Within evGW0@PBEsol, NaBrF2 (No. 194) (under 8 GPa) is found to have a calculated Eg of 4.8 eV.